Simulation summary

a (100)-oriented orthorhombic AgKSe surface in Cmcm was studied in r²SCAN+rVV10, where its ionization potential (IP) equals 4.8 eV.

Within Boltzmann equation in r²SCAN+U, triclinic V<sub>2</sub>Si<sub>4</sub>O<sub>11</sub> in P1 (temperature: 300) (remark: without scattering by spins) is found to have an average lattice thermal conductivity at 300 K from the Boltzmann transport equation with r2SCAN+U of 9.43 W m⁻¹ K⁻¹, a lattice thermal conductivity along the least conductive direction at 300 K (r2SCAN+U) of 4.94 W m⁻¹ K⁻¹ and a r2SCAN+U anisotropy ratio (max/min) of the lattice thermal conductivity at 300 K of 2.6.

rhombohedral ordered InSe<sub>0.5</sub>S<sub>0.5</sub> in R3m was studied in HSEsol, where its mean atomic volume equals 28 Å^3/atom.

Within r²SCAN, Zr3Zn3N in Fd-3m is found to have a bulk modulus of 139 GPa.

Within derived from AMSET without the carriers' screening of phonons (r²SCAN's bands fitted to HSE06's, with spin-orbit coupling), and from the phonons' Boltzmann equation (r²SCAN), AgCu2PSe4 in I-42m (temperature: 300) is found to have a maximum p-type thermoelectric figure of merit at 600 K (κ<sub>L</sub> scaled from 300 K) of 1.76.

orthorhombic NbCuCs<sub>2</sub>Te<sub>4</sub> in Fddd was studied in r²SCAN, where its bulk modulus equals 14 GPa.

monoclinic HgGe<sub>3</sub>Si<sub>4</sub>As<sub>2</sub> in C2 was studied in r²SCAN+rVV10, where its net magnetization equals 0.0 Bohr magnetons per atom.

orthorhombic Mg<sub>5</sub>Bi<sub>4</sub>Y<sub>15</sub>AsSe<sub>15</sub> in Pmm2 was studied in r²SCAN+rVV10, where its shear modulus equals 40 GPa and its Young's modulus equals 102 GPa.

monoclinic ordered NaGa<sub>0.5</sub>Al<sub>0.5</sub>Sn<sub>2</sub> in P2<sub>1</sub> was studied in HSE, where its calculated E<sub>gap</sub> equals 0.8 eV.

rhombohedral CeBaP<sub>2</sub> in R-3m was studied in r²SCAN, where its density equals 4.85 g/cm³, its energy above the lowest-energy combination of other phases equals 39 meV atom⁻¹ and its atomization energy per atom equals 4.66 eV/atom.

Within r²SCAN, tetragonal AlCu<sub>4</sub>S<sub>5</sub> in I-4 is found to have a smallest principal plasma frequency ħω_p of 2.87 eV, an intermediate-to-maximum principal plasma frequency ratio of 1, a solar absorptivity of a planar surface of 47 %, a daylight transmittance at a film thickness of 10 nm of 90 %, a localized surface plasmon resonance quality factor −ε<sub>1</sub>/ε<sub>2</sub> at 633 nm of 1.19 and a reflectance at 633 nm of 50 %.

orthorhombic ScSbO<sub>4</sub> in Cmmm was studied in PBEsol, at 300 K with vibrations, where its finite-temperature volume V at 300 K (DFT-PBEsol, vibrations included) equals 11.96 Å^3/atom.

Within r²SCAN+rVV10, a (0001)-oriented rhombohedral Au<sub>3</sub>Cs<sub>2</sub> surface in R-3m is found to have a surface energy of 0.1 J/m^2.

Within r²SCAN+rVV10, tetragonal Al<sub>4</sub>GeTe in P4/nmm is found to have a density of 4.24 g/cm³, an energy above the lowest-energy combination of other phases of 227 meV atom⁻¹, an atomization energy per atom of 3.53 eV/atom and a N(E<sub>F</sub>) of 0.29 per eV per atom.

TaPtAl in Pnma (no spin) was studied in HSE, where its density equals 14.25 g/cm³.

Within isotropic Eliashberg theory in r²SCAN, rhombohedral ScV<sub>2</sub>MoC<sub>3</sub>H in R3m is found to have an isotropic Migdal–Eliashberg critical temperature of 18.6 K.